crystal; space group; system; theory; remark; result; observed
layered hexagonal AlN(101̄0) slab; P6₃/mmc; 5.7 Å thick film; CHGNet 0.3.0 (machine-learned potential); -; γ_surf 1.37 J m⁻²; -
antifluorite Li₂Se(110) slab; Fm3̄m; 4.3 Å thick film; r²SCAN; doubtful; theoretical minimum direct band gap 3.735 eV; -
Si2CGe; P3m1; (11-20) surface, 3.5 Å film; GGA-PBEsol; -; theoretical band gap 0.26 eV; -
Mn₃Ge; P6₃/mmc; germanium-site aluminum, substitution level 1/6; MACE-MPA-0 (machine-learned potential); -; energy of substitution -0.04 eV; -
W4S5Se3; P3m1; -; HSE06@PBE; -; "theoretical max. energy gap near EF 0.931 eV; theoretical electronic gap between occupied and empty levels 0.931 eV"; -
CdSe; -; (110) film, about 9 Å thick; WC; -; theoretical minimum direct band gap 1.335 eV; -
FeCoPt₂; Cmmm; -; DFT-LDA; doubtful: it includes the strain energy of another functional's geometry; formation energy -0.08 eV/atom; -
GeSi₂N₄; Imma; neutral germanium vacancy, 56-atom supercell; GGA-PBE; -; "total spin moment ms of the cell 3.952 μB; largest on-site spin moment 0.391 μB"; -
MnB2; P6/mmm; neutral Mn vacancy, 24-atom cell, B-rich; PET-OMat-S (machine-learned potential); not the ground state; E_form 0.33 eV; -
Hf₃Zr₂N₅; C2/m; -; DFT-LDA; -; theoretical band gap 0.00 eV; -
TiTaGe₂Si₂; F222; -; GGA-PBEsol; without LO-TO splitting; top zone-centre optical mode 381 1/cm; -
NiCuAl₂(110) slab; P4/mmm; 6.1 Å thick film; GGA-PBE; -; theoretical band gap 0.00 eV; -
Sc2AlN3; I4/mmm; (110) surface, 11.0 Å film; r2SCANh; -; theoretical band gap 1.80 eV; -
MgCdSn₂O₆; R3; neutral cadmium-on-tin antisite defect (site 2 of 2), 40-atom supercell; PBE+D3; -; "theoretical max. energy gap near EF 1.302 eV; theoretical electronic gap between occupied and empty levels 0.286 eV"; -
In₁₀SbP₃As₆; P1; -; GGA-PBEsol; -; formation energy -0.17 eV/atom; -
Mo₂Pt₃Au₃; P4mm; -; rev-vdW-DF2; -; density of states within about 0.4 eV of the Fermi energy 1.534 states/eV per atom; -
Si3Ge; Cc; -; PET-OMAD-S (machine-learned potential); -; cell volume per atom 18.6 Å^3/atom; -
WMo; Cmmm; (100) surface, 11.1 Å film; GGA-PBE; -; γ_surf 3.61 J m⁻²; -
Ta₂MoSi₆(001) slab; C222; 6.5 Å thick film; GGA-PBEsol; -; work function φ 4.10 eV; -
Ba₂CuO₃; Immm; -; PBE+D3(BJ); -; density of states within about 0.2 eV of the Fermi energy 0.117 states/eV per atom; -
FeCo₂Pd(110) slab; P4mm; 7.5 Å thick film; PET-OMat-S (machine-learned potential); -; γ_surf 2.04 J m⁻²; -
Sn5SiGe6; P31m; -; GGA-PBE; -; formation energy 0.05 eV/atom; -
gamma-TiCu; P4/nmm; (110) surface, 4.4 Å film; GGA-PBE; -; "nearest-neighbor distance averaged over all atoms 2.509 Å; film thickness (nucleus to nucleus) 2.259 Å; minimum distance between any two atoms 2.509 Å"; -
GaSc₂AlB₂N₆; Cm; -; GGA-PBEsol; -; theoretical band gap 2.63 eV; -
La₃Mg(111) slab; Pm3̄m; 5.8 Å thick film; optB88-vdW; -; work function φ 2.52 eV; -
GaAlNP(112̄0) slab; R3m; 3.5 Å thick film; PET-MAD-S 1.6 (machine-learned potential); -; γ_surf 0.47 J m⁻²; -
ThSbTe; P4/nmm; neutral Th vacancy, 24-atom cell, from the pure elements; r²SCAN; -; E_form 1.97 eV; -
HfO₂; P4₂/nmc; oxygen-site fluorine, dopant: F, 25%; GGA-PBE; doubtful; relative variation of the volume per atom 2.958 %; -
Ti₂AgCu(110) slab; P4mm; 8.9 Å thick film; GGA-PBEsol; -; density of states within about 0.2 eV of the Fermi energy 0.877 states/eV per atom; -
In3Al2GaN6; P31m; -; GGA-PBEsol; doubtful; ⟨ε∞⟩ 6.724; -
InAs(001) slab; Pa3̄; 3.7 Å thick film; PET-OMat-S+D3(BJ) (machine-learned potential); -; γ_surf 0.47 J m⁻²; InAs (F-43m): surface energy = 0.43 J/m² (single crystal, (110) face, indentation)
ScInAlN3; P3m1; neutral Al vacancy, 24-atom cell; GGA-PBE; -; "mean outward displacement of first-shell atoms from the defect site 0.144 Å; largest atomic shift in the host crystal 0.177 Å"; -